Calculated properties

1. Hg2TeSe [P-4m2]: r2SCAN+rVV10 formation energy -0.2 eV atom⁻¹
2. PbCdZnF6 [P-31c]: r2SCAN + SOC valence-band spin splitting 0.00 meV, valence-band linear Rashba/Dresselhaus spin-splitting coefficient 0.00 eV Å, spin-splitting energy ΔE (CB) 0.00 meV, k-linear conduction-band spin-splitting coefficient 0.00 eV Å
3. CaPdAu5 [I-4m2]: r2SCAN optical dielectric constant (real part, 633 nm) -8.8, imaginary part of the dielectric function at 633 nm 18
4. CsThS2F [P21/m]: r2SCAN+rVV10 elastic constant C44 17.3 GPa, elastic constant C55 4.1 GPa, elastic constant C66 14.2 GPa, elastic constant C15 2.8 GPa, elastic constant C25 0.0 GPa, elastic constant C35 -3.3 GPa
5. C16H8F6O2 [P21/c]: r2SCAN+rVV10 V/N 10 Å³/atom
6. YSiF7 [P21/c]: HSE06 calculated lowest direct bandgap 10.22 eV, calculated SOC-corrected band gap 10.22 eV
7. SrIrAl2 [R3m]: r2SCAN N(EF) 0.38 per eV per atom
8. ScHf2ZrP4 [P2/m]: r2SCAN imaginary dielectric function ε2 (interband only) at 3 eV 10, imaginary dielectric function ε2 (interband only) at 5 eV 9.9
9. Hf3Zr3NbN8 [R-3m]: r2SCAN shortest Nb–N bond length 2.16 Å, shortest Hf–N bond length 2.23 Å, shortest Zr–N bond length 2.28 Å
10. Cu2InGeTe4 [I-42m]: r2SCAN+rVV10 reflectance at a wavelength of 450 nm 36 %, reflectance at a wavelength of 550 nm 32 %, reflectance at a wavelength of 633 nm 33 %, reflectance at a wavelength of 650 nm 32 %
11. AgTa3O8 [Ibam]: r2SCAN mean Bader effective charge QB of Ag 0.74 e, mean Bader effective charge QB of Ta 3.06 e, mean Bader effective charge QB of O -1.24 e
12. α-Co2P2O7: r2SCAN+U Weiss constant θ 0.099 K